| crystal | symmetry | system | theory | remark | result |
|---|---|---|---|---|---|
| low-density amorphous structure of InGaZnO4 at 5.24 grams per cubic centimetre | - | Ga atom (bonded to 4 O at 1.85 to 1.91 Å), quenched structure 5, no defects | r²SCAN with semicore states | such values missed their lab check; a learned potential made the glass | C_Q (e²qQ/h) of ⁷¹Ga 14.6 MHz |
| cyclo[CH(SiI)CHCHCHCH]* -> cyclo[CH(Si)CHCHCHCH]* + I* on Si-terminated TaSi2(10-12) | - | - | harmonic transition-state theory on r²SCAN+rVV10//rev-vdW-DF2 | the same calculation in rev-vdW-DF2 missed its lab check on barriers; the barrier may be too low, as DFT didn't follow the whole path | base-10 logarithm of the forward reaction rate constant in s⁻¹ at 200 °C 11.6; base-10 logarithm of the forward reaction rate constant in s⁻¹ at 300 °C 11.7; base-10 logarithm of the forward reaction rate constant in s⁻¹ at 400 °C 11.8 |
| Al(111)/wz-Al0.67Sc0.33N(0001)/Al(111) heterostructure under short-circuit conditions | - | sharp-interface monodomain model, 8 cation planes, ordered supercell with zigzag minority-cation chains, Al (fcc, Fm-3m) strained to the film's in-plane cell | RPBE on r²SCAN+rVV10 geometries | the same calculation in r2SCAN+rVV10 missed its lab check; an electrode reconstructed; includes any change in the interface's bonding | change in electron barrier height on polarisation reversal (pointing away from the electrode minus towards it) -0.14 eV |
| H/Si(001)-(2×1) (fully covered apart from the reacting sites) | - | band of the symmetric Si-H stretch of SiH3 bonded to Si (one mode per cell) at the reacting site after the step Si2H6(g) → SiH3* + SiH3* (at the two atoms of one dimer (bare Si and bare Ge)), cell area 2.4 nm² | r²SCAN+rVV10 | the product may have lower forms | average length of the stretching bonds 1.486 Å; bond-parallel Cartesian force constant k_∥ between the two bonded atoms 16.5 eV/Å² |
| F⁻-induced Si-O bond rupture with NH4⁺ present in the SiF3-OSiH3 cluster model of SiO2 in aqueous media | - | associative reaction path, 1 M etchant as a preformed complex, 3 added explicit waters | ωB97M-V/SMD//B3LYP-D4 | this method missed its lab check; no saddle was found, so a constrained structure stands in for it; in ωB97M-V/SMD it lies below a neighboring minimum, so is no barrier from that side | relative Gibbs energy of TS1 (Si-F formation, 25 °C, separated reactants taken as zero) 23.7 kJ/mol |
| hexagonal Ru | No. 194 | Au solute atom at the (0001) surface, close-packed A step with fourfold microfacet, stepped (01-19) without reconstruction (A and B steps alternate, average terrace width 10.5 Å), substitutional Au_Ru in the surface layer at the step bottom, 8.1 Å of step per Au | GGA-PBEsol | - | z − z(unrelaxed step edge) -1.84 Å; lateral distance from the unrelaxed step edge (positive towards the lower terrace) 1.66 Å; minimum Au-Ru distance 2.66 Å |
| clean Co(0001) | - | reaction [C2H3O2]* + MoO2Cl2 → Cl* + [C2H3O2]MoO2Cl* at a full inhibitor layer of acetic acid (bound by AcOH → C2H3O2* + ½ H2; 6.8 per nm²), less one molecule per cell,, 1.47 nm² supercell | r²SCAN+rVV10 | not checked against measurements; a lower path may exist; the top may be a constrained point on the way into the layer | saddle-point energy relative to the isolated reactants -0.73 eV |
| CaCu5-type YCu5 | - | - | HSE | not checked against measurements | ρλ along the a axis at constant λ 13.4 ×10⁻¹⁶ Ω m²; (ρ₀λ)_c, constant mean free path 6.27 ×10⁻¹⁶ Ω m²; (ρ₀λ)_avg, average over transport directions, constant mean free path 9.70 ×10⁻¹⁶ Ω m² |
| Si + Lu system (two neutral atoms in free space) | - | unrestricted formalism, lowest electronic state obtained | scalar-relativistic r²SCAN | spin-contaminated, so the true ground state's may differ | number of spin-up minus spin-down electrons with the atoms 2.2 Å apart 1 |
| fluorinated monoclinic HfO2(001), with 7.6 bridging F per nm², after adsorbing 1.9 HF per nm² | - | 1.05 nm² cell | r²SCAN+rVV10 | from a provisional projection; the starting surface has a lower form | avg. ICOHP (O–Hf back bonds, intact), before modification, surface O binding 1 added H -7.29 eV; ICOHP_avg,after of retained O–Hf back bonds for surface O coordinated by 1 added H -4.91 eV |
| transition state for the protolysis reaction IrF6 + (CH3)3CNH2 → Ir((CH3)3CNH)F5 + HF in the gas phase | - | quartet path | ωB97X-D3(BJ) | - | d(Ir–F) of the breaking bond 2.56 Å; Ir-F Mayer bond order (breaking bond) 0.19; d(H–N) of the breaking bond 1.61 Å; H-N Mayer bond order (breaking bond) 0.11; interatomic distance R(Ir-N) of the incipient bond 2.63 Å; Mayer bond order (MBO) of the Ir–N bond being formed 0.19 |
| gas-phase ligand-exchange reaction TaBr5 + Si2H6 → TaHBr4 + SiH3SiH2Br | - | - | ωB97X-D3(BJ) | - | molar activation entropy from infinitely separated reactants along the singlet reaction path at 1 bar and 298 K -163.0 J/(mol K); ΔZPE‡ (singlet, relative to separated reactants) 5.1 kJ/mol |
| amorphous indium gallium zinc oxide with an atomic ratio of In:Ga:Zn = 5:1:6 | - | O atom (of a hydroxyl; neighbours In at 2.14 Å (which has 5 O), In at 2.20 Å (6 O), Zn at 2.47 Å (5 O); H at 0.994 Å; 0.99 Å from the defect) at interstitial H (charge +1; as a hydroxyl; nearest metals In at 2.5 Å, In at 2.7 Å, In at 2.7 Å, Zn at 2.8 Å and Zn at 3.0 Å) | r²SCAN | such values missed their lab check; a learned potential made the glass | ¹⁷O quadrupolar coupling constant C_Q -4.45 MHz; electric field gradient asymmetry parameter 0.76 |
| NH on clean C54-TiSi2(001) | - | adsorbed without dissociation, 0.64/nm² | r²SCAN+rVV10 | the thin slab distorts; the surface is metastable, as it has a lower form | shortest N(adsorbate)-Ti(surface) bond length 2.44 Å; shortest N(adsorbate)-Si(surface) bond length 1.83 Å; largest Δd(N-H) on adsorption -0.023 Å |
| monoclinic HfZrO4 | No. 7 | Co-on-Hf substitution (Co_Hf), net magnetization 2 μB (q = +1), 3 μB (q = 0), metastable geometry for q = 0 | DD-r²SCAN | the same atoms are lower as another defect; the carrier changes its orbital on the way; a real capture probably passes through an excited state; the host also self-traps holes; such barriers missed their lab check, and real ones can be far lower | ΔE_b for hole capture, q = 0 (classical, from potential energy curves along the configuration coordinate) 0.00 eV; hole capture barrier from Marcus theory (initial charge state 0) 0.00 eV |
| interstitial H near the interface of Al2O3 on As-terminated In0.5Ga0.5As(001) | - | 1.6 Å into the In0.5Ga0.5As from interface 2, the lower As-terminated (001) face of In0.5Ga0.5As against Al2O3, bonded to 1 As at charge +1, bonded to 1 As at charge -1 | HSE | one site in one model; a metastable level; not converged with the cell's size; this method missed its lab check | trap energy E_T − E_V for the 0/-1 transition, with respect to the In0.5Ga0.5As valence band 0.52 eV; distance below the In0.5Ga0.5As CBM of the Fermi level at which charge states 0 and -1 have equal formation energy 0.00 eV; (0/-1) charge transition level above the VBM of amorphous Al2O3 4.10 eV; E_CBM(a-Al2O3) − ε(0/-1) 1.34 eV |
| methylated amorphous SiO2 (a model of SiOCH), with 2.8 Si-CH3 and 1.4 OH per nm², carrying the product of O-H* + Ru(dmbd)(CO)3 → O-Ru(CO)3(dmbd·H)* | - | reaction Ru(CO)3(dmbd·H)* + H2 → RuH(CO)3(dmbd·H)* + H* (with that H on an atom that held the fragment), 1.45 nm² surface unit cell, gas-phase pressure of 10 Pa | transition-state theory on optB88-vdW//r²SCAN+rVV10 | not checked against measurements; one patch of a glass that a learned potential made; the slab may have a lower form; with estimated vibrations | base-10 logarithm of the unimolecular rate constant from the adsorbed state in s⁻¹ at 250 °C -0.6 |
| Cr + Pt system (two neutral atoms in free space) | - | head-on impact, CM-frame energies, lowest electronic state obtained | scalar-relativistic r²SCAN | not checked against measurements; lacks spin-orbit coupling, which matters here | r_min at 1 eV 1.720 Å; r_min at 3 eV 1.649 Å; r_min at 10 eV 1.502 Å; r_min at 30 eV 1.311 Å; r_min at 100 eV 1.073 Å |
| amorphous Ga2O3 | - | O atom (neighbours Ga at 1.82 Å (which has 4 O), Ga at 1.88 Å (4 O), Ga at 1.98 Å (5 O); 2.35 Å from the defect) at interstitial H (charge 0; as unbonded H; nearest metals Ga at 2.4 Å, Ga at 2.7 Å, Ga at 2.8 Å, Ga at 2.9 Å and Ga at 3.0 Å) | LAK on r²SCAN geometries | a learned potential made the glass; this form is never the stable one in HSE06 | l = 0 component of the spin population in the atom's PAW augmentation sphere 0.005 electrons; p-projected spin density integrated over the atomic PAW sphere 0.050 electrons |
| the gas-phase reaction HCOOH → HCO + OH | - | - | ωB97M-V//PBE0-D3(BJ) | not checked against measurements | reaction enthalpy at 298 K 456.2 kJ/mol |
| CH4 on Ir(111) with one fcc-hollow O per four surface Ir atoms in a (2×2) arrangement | - | adsorbed without dissociation, 0.98/nm² | r²SCAN+rVV10 | not checked against measurements | electronic adsorption energy ΔE_ads, exothermic negative -0.28 eV |
| gaseous SiHFClBr | - | name: bromochlorofluorosilane | binary-encounter-Bethe (BEB) theory on Hartree-Fock orbitals with an ωB97M-V threshold | not checked against measurements | Maxwellian electron-impact ionization rate coefficient at T_e = 2 eV 1.4e-16 m³/s; Maxwellian electron-impact ionization rate coefficient at T_e = 3 eV 1.5e-15 m³/s; Maxwellian electron-impact ionization rate coefficient at T_e = 5 eV 1.2e-14 m³/s; Maxwellian electron-impact ionization rate coefficient at T_e = 10 eV 6.6e-14 m³/s |
| 4H-SiC | - | N-on-C substitution next to an O-on-C substitution (N_C–O_C), ground-state structure at each charge state q | DD-r²SCAN | the pair may not be bound; not checked against measurements | lowest principal value of the force dipole tensor at defect charge q = +2, Fermi level at the top of the valence band (positive when it dilates the crystal) -13.7 eV; intermediate principal value of the elastic dipole tensor (positive = expansive) for charge state +2, Fermi level at the VBM -3.7 eV; highest elastic dipole principal value for the defect with charge +2, Fermi level at the top of the valence band (expansion positive) 12.3 eV |
| bare RuAl(110) | - | Cl atom (bonded to Mo, and to Ru of the surface) of intact adsorbed MoO2Cl2, coverage 1.00 per nm² | PBEsol ΔSCF on r²SCAN+rVV10 geometries | not checked against measurements; partly dissociated, with a bond stretched by over 18%; at best metastable, as a reacted form is lower | Cl 2p3/2 binding energy shift relative to Cl bonded to Mo in gas-phase MoO2Cl2 (work function of the adsorbate-free surface added) -2.77 eV |